Calculated properties

[r2SCAN shifted to the HSE06 gap] PrPmV2O8 (I-4m2) (remark: 4f levels left out): onset of direct absorption at 1 per μm = 4.81 eV, calculated onset above band gap = 0.29 eV, onset of direct absorption at 10 per μm = 5.23 eV, direct absorption at 589 nm = 0.00 per μm, efficiency of an ideal solar cell 0.5 μm thick by direct absorption = 0.0 %
[r2SCAN+rVV10] Rb2GeBr5Cl (I4mm): electron density of states mass = 0.35 m_e, effective density of conduction states at 300 K = 5.3e+18 per cm³, distance to the next conduction band = 4.42 eV, hole mass = 1.3 m_e, hole density of states mass = 2.6 m_e, effective density of valence states at 300 K = 1.1e+20 per cm³
[r2SCAN] tetragonal Y5Rh4Cu (P4/mmm, no. 123): reflectance (450 nm) = 35 %, reflectance (550 nm) = 43 %, reflectance (633 nm) = 58 %, reflectance (650 nm) = 60 %
[r2SCAN+rVV10] orthorhombic ordered K0.5Li0.5YTe2 (Cmcm, no. 63): band centre from the valence band top (filled shells, Te 5p) = -1.78 eV
[r2SCAN] orthorhombic LaY2Au6 (Immm, no. 71): states at the Fermi level = 0.49 per eV per atom
[r2SCAN+rVV10] FrSH (I4/m): field gradient Vzz (H) = 2.04 ×10²¹ V/m², field gradient's asymmetry (H) = 0.01, quadrupole coupling size (H) = 0.141 MHz, highest NQR line (H) = 0.106 MHz, field gradient Vzz (S) = 17.6 ×10²¹ V/m², field gradient's asymmetry (S) = 0.06
[r2SCAN+rVV10] monoclinic Cd(NH3)2Cl2 (C2/m, no. 12): energy above hull = 0.0 meV/atom, cohesive energy = 3.24 eV/atom, density = 2.77 g/cm³
[r2SCAN] Y3MgPd4 (P4/mmm): quadrupole coupling size (Pd) = 60.3 MHz, highest NQR line (Pd) = 16.0 MHz